Calculated properties

## Sr₂ZnSbN (No. 11), at 600 kelvin
r2SCAN+rVV10 results
lattice thermal conductivity (a): 1.5 W/(m K)
lattice thermal conductivity (b): 2.0 W/(m K)
lattice thermal conductivity (c): 1.1 W/(m K)

## CoMnSe2 (P-4m2), at 300 K
r2SCAN+rVV10 results
lattice thermal conductivity: 3.9 W/(m K)
isotopically pure lattice thermal conductivity: 4.0 W/(m K)
lattice thermal conductivity in 100 nm grains: 2.8 W/(m K)
lattice thermal diffusivity: 2.2 mm²/s
isochoric heat capacity: 1.79 MJ/(m³ K)
heat capacity weighted anharmonic linewidth percent of frequency: 1.8

## BiFePtO₆ (No. 163), at 300 kelvin
r2SCAN+U results
lattice thermal conductivity: 13 W/(m K)
isotopically pure lattice thermal conductivity: 13 W/(m K)
lattice thermal conductivity in 100 nm grains: 7.2 W/(m K)
lattice thermal diffusivity: 4.6 mm²/s
isochoric heat capacity: 2.75 MJ/(m³ K)
heat capacity weighted anharmonic linewidth percent of frequency: 1.2

## MgTiRhAl (No. 216), at 300 kelvin
r2SCAN results
lattice thermal conductivity: 12 W/(m K)
isotopically pure lattice thermal conductivity: 12 W/(m K)
lattice thermal conductivity in 100 nm grains: 7.9 W/(m K)
lattice thermal diffusivity: 4.9 mm²/s
isochoric heat capacity: 2.43 MJ/(m³ K)
heat capacity weighted anharmonic linewidth percent of frequency: 0.96

## KSmPdO₃ (No. 12), at 300 kelvin
r2SCAN results
lattice thermal conductivity: 4.0 W/(m K)
isotopically pure lattice thermal conductivity: 4.1 W/(m K)
lattice thermal conductivity in 100 nm grains: 2.8 W/(m K)
lattice thermal diffusivity: 1.8 mm²/s
isochoric heat capacity: 2.30 MJ/(m³ K)
heat capacity weighted anharmonic linewidth percent of frequency: 4.0

## Cs₂MnF₅ (No. 123), at 300 kelvin
r2SCAN+U results
lattice thermal conductivity (a): 0.78 W/(m K)
lattice thermal conductivity (b): 0.78 W/(m K)
lattice thermal conductivity (c): 1.6 W/(m K)

## Sc₂TeO₆ (No. 150), at 300 kelvin
r2SCAN results
lattice thermal conductivity: 7.2 W/(m K)
isotopically pure lattice thermal conductivity: 7.3 W/(m K)
lattice thermal conductivity in 100 nm grains: 4.4 W/(m K)
lattice thermal diffusivity: 2.8 mm²/s
isochoric heat capacity: 2.56 MJ/(m³ K)
heat capacity weighted anharmonic linewidth percent of frequency: 1.3

## Zn4BeS5 (I-4m2), at 300 K
r2SCAN results
lattice thermal conductivity: 20 W/(m K)
isotopically pure lattice thermal conductivity: 21 W/(m K)
lattice thermal conductivity in 100 nm grains: 7.0 W/(m K)
lattice thermal diffusivity: 10 mm²/s
isochoric heat capacity: 1.96 MJ/(m³ K)
heat capacity weighted anharmonic linewidth percent of frequency: 1.2

## orpiment (As₂S₃), at 600 kelvin
r2SCAN+rVV10 results
lattice thermal conductivity: 1.7 W/(m K)
isotopically pure lattice thermal conductivity: 1.7 W/(m K)
lattice thermal conductivity in 100 nm grains: 1.4 W/(m K)
lattice thermal diffusivity: 0.97 mm²/s
isochoric heat capacity: 1.71 MJ/(m³ K)
heat capacity weighted anharmonic linewidth percent of frequency: 2.8

## ordered CrSe₀.₅S₁.₅ (No. 156), at 600 kelvin
r2SCAN+rVV10 results
lattice thermal conductivity (a): 25 W/(m K)
lattice thermal conductivity (b): 25 W/(m K)
lattice thermal conductivity (c): 0.54 W/(m K)

## CsCl-type BaSe, at 300 kelvin
r2SCAN+rVV10 results
lattice thermal conductivity: 2.3 W/(m K)
isotopically pure lattice thermal conductivity: 2.3 W/(m K)
lattice thermal conductivity in 100 nm grains: 1.8 W/(m K)
lattice thermal diffusivity: 1.7 mm²/s
isochoric heat capacity: 1.32 MJ/(m³ K)
heat capacity weighted anharmonic linewidth percent of frequency: 6.9

## BaBPO₅ (No. 154), at 600 kelvin
r2SCAN results
lattice thermal conductivity (a): 1.0 W/(m K)
lattice thermal conductivity (b): 1.0 W/(m K)
lattice thermal conductivity (c): 3.0 W/(m K)

## Si₃C (No. 115), at 600 kelvin
r2SCAN results
remark: metallic, and in good metals electrons carry most of the heat; the lattice part leaves out scattering by electrons, so may be too high
lattice thermal conductivity (a): 38 W/(m K)
lattice thermal conductivity (b): 38 W/(m K)
lattice thermal conductivity (c): 34 W/(m K)

## YAuGeS₃ (No. 62), at 300 kelvin
r2SCAN results
lattice thermal conductivity (a): 0.67 W/(m K)
lattice thermal conductivity (b): 0.84 W/(m K)
lattice thermal conductivity (c): 0.45 W/(m K)

## CaY₂S₄ (No. 62), at 300 kelvin
r2SCAN results
lattice thermal conductivity: 3.5 W/(m K)
isotopically pure lattice thermal conductivity: 3.5 W/(m K)
lattice thermal conductivity in 100 nm grains: 2.5 W/(m K)
lattice thermal diffusivity: 2.2 mm²/s
isochoric heat capacity: 1.61 MJ/(m³ K)
heat capacity weighted anharmonic linewidth percent of frequency: 1.5

## InIrO₄ (No. 14), at 300 kelvin
r2SCAN results
lattice thermal conductivity: 16 W/(m K)
isotopically pure lattice thermal conductivity: 16 W/(m K)
lattice thermal conductivity in 100 nm grains: 9.7 W/(m K)
lattice thermal diffusivity: 6.2 mm²/s
isochoric heat capacity: 2.64 MJ/(m³ K)
heat capacity weighted anharmonic linewidth percent of frequency: 0.84